Computed values

Q: What does GGA-PBEsol give for monoclinic WMo3O12 (space group Pm) (remark: doubtful: the cell and its end members may not have kept one structure)?
A: The formation energy referenced to the Pbcm phases of WO3 and MoO3 is 2.069 meV/atom.